| compound | space group | case | method | remark | work function φ [eV] |
|---|---|---|---|---|---|
| Rh₂Si | Pnma | (010) surface plane, 7.8 Å thin film | SCAN+rVV10 | - | 4.94 |
| WRh₂Cu | I4/mmm | (100) surface plane, 3.9 Å thin film | r²SCAN+SOC | - | 5.01 |
| HfRu₂Si₂ | I4/mmm | (100) surface plane, 8.1 Å thin film | WC | - | 4.60 |
| Zr₄FeCu₃ | P4/mmm | (110) surface plane, 6.8 Å thin film | r²SCAN | doubtful | 3.87 |
| Cu₂GeTe₃ (copper germanium telluride) | Imm2 | (010) surface plane, 6.3 Å thin film | r²SCAN+SOC | - | 4.77 |
| V₂MoS₆ | C2/m | ultrathin sheet, 2-layer slab | vdW-DF2 | - | 5.79 |
| Hf₅Zn | P4/mmm | (110) surface plane, 6.7 Å thin film | HSE | - | 4.15 |
| HfTa₂NbC₄ | R3m | (112̄0) surface plane, 7.9 Å thin film | HISS | - | 3.70 |
| MgPt₅Pd₂ | I4/mmm | (100) surface plane, 5.8 Å thin film | HSE12 | - | 5.14 |
| Ir₂PdSi₂ | P4/mbm | (100) surface plane, 10.5 Å thin film | mBEEF | - | 5.24 |
| TaW₂S₄Se₂ | - | antimony-on-tantalum substitution (Sb_Ta) in a sheet, 1/5 substitution | WC | doubtful | 5.13 |
| Ti₃MoC₃N | R3m | (112̄0) surface plane, 4.5 Å thin film | DFT-LDA | - | 4.29 |
| Ti₃V₂C₅ | - | (010) surface slab, thickness of about 8 Å, with substitution of the outermost Ti by Zr | r²SCAN | - | 3.45 |
| Ti₄Ru₅Ge | P4/mmm | (101) surface plane, 11.9 Å thin film | r²SCAN | - | 3.62 |
| Sc₃NiC₄ | Immm | (100) surface plane, 8.5 Å thin film | WC | - | 3.34 |
| Ag₃Cu | P6̄m2 | (112̄0) surface plane, 8.4 Å thin film | HSE | - | 4.02 |